Within rev-vdW-DF2//r2SCAN+rVV10, an inhibitor layer of octylphosphonic acid (bound by OctPO3H2 → PC8H18O3* + ½ H2) on Cu (111), bare (1.48 nm² cell) (remark: r2SCAN+rVV10 missed its lab check on layers' densities and losses) is found to have a reaction energy per newly adsorbed molecule as the surface density rises from 0 to 0.7 molecules/nm² of -1.31 eV, a reaction energy per newly adsorbed molecule as the surface density rises from 0.7 to 1.3 molecules/nm² of -2.10 eV, a reaction energy per newly adsorbed molecule as the surface density rises from 1.3 to 2 molecules/nm² of -1.39 eV, a reaction energy per newly adsorbed molecule as the surface density rises from 2 to 2.7 molecules/nm² of -1.48 eV, a reaction energy per newly adsorbed molecule as the surface density rises from 2.7 to 3.4 molecules/nm² of -1.86 eV and a reaction energy per newly adsorbed molecule as the surface density rises from 3.4 to 4 molecules/nm² of -2.37 eV. Within r2SCAN+rVV10, a C atom (in C6H4N3; bonded to H and 2 C; one of 4 alike) of reacted benzotriazole (split into C6H4N3 (on Zr) and H (on O)) on hydroxyl-covered monoclinic ZrO<sub>2</sub>(-111) with a bridging OH density of 4.5 × 10¹⁴ cm⁻² (coverage 0.75 per nm²) (remark: other products may be lower) is found to have a bonded C–H distance of 1.08 Å, a length of the shortest carbon–carbon bond of 1.38 Å, a length of the longest carbon–carbon bond of 1.42 Å and a z coordinate relative to the highest non-hydrogen atom of the slab without adsorbate of 3.9 Å.